formula  space group  theory  volume [Å³ per atom]
SnSi3  P-3m1  GFN1-xTB (tight binding)  24.1